gas-phase protolysis Ru(acac)2(CO)2 + HI → Ru(acac)I(CO)2 + Hacac, Hacac: acetylacetone (enol), acac: acetylacetonate; transition-state theory with Eckart tunneling on ωB97M-V//ωB97X-D3(BJ) (ωB97X-V for some structures) (remark: this method missed its lab check on rates); decadic logarithm of the fraction of reactive collisions in the infinite-pressure limit at 100 °C: -11.4; decadic logarithm of the fraction of reactive collisions in the infinite-pressure limit at 200 °C: -9.8; decadic logarithm of the fraction of reactive collisions in the infinite-pressure limit at 300 °C: -8.8; decadic logarithm of the fraction of reactive collisions in the infinite-pressure limit at 400 °C: -8.1
In-Ga-O in the amorphous phase (In:Ga at. ratio 1:5), Ga atom (bonded to 5 O; 2.83 Å from the defect) at an O vacancy (charge +2; the missing O was bonded to 1 In and 2 Ga; nearest metals Ga at 2.2 Å, Ga at 2.4 Å, Ga at 2.8 Å, Ga at 2.8 Å and In at 2.9 Å); r²SCAN (remark: such values missed their lab check; a learned potential made the glass); ⁷¹Ga quadrupolar coupling constant C_Q: 12.2 MHz; quadrupole asymmetry parameter η: 0.51
Ga-Zn-O in the amorphous phase (Ga:Zn at. ratio 1:1), Zn atom (bonded to 4 O; to 3 O without the defect; 3.94 Å from the defect) at an O vacancy with one H 3.9 Å away (charge -1; as H on metal; the missing O was bonded to 3 Ga; the metals nearest to the vacant site are Ga at 1.3 Å, Ga at 1.5 Å, Zn at 1.8 Å, Zn at 3.2 Å and Zn at 3.3 Å); r²SCAN (remark: not checked against measurements; a learned potential made the glass; metals trap two of the electrons; without the cell's charged background, about 0.2 eV higher per unit of positive charge; with the core hole its sign may differ); initial-state ΔBE(Zn 1s) vs. the Zn mean in the defect-free film: -0.24 eV; Zn 1s binding energy shift in the initial-state approximation, relative to the same atom without the defect: -0.71 eV
substitutional S on the Se site in a freestanding puckered GeSe monolayer; HSE06 (remark: such sites, shapes and spins missed their lab check); net spin magnetic moment (q = 0): 0.0 μB; shortest S–Ge interatomic distance at charge 0: 2.39 Å; Bader partial charge on the S atom, cell charge 0: -0.92 e; net spin magnetic moment (q = -2): 0.0 μB; shortest S–Ge interatomic distance at charge -2: 2.25 Å; Bader partial charge on the S atom, cell charge -2: -0.81 e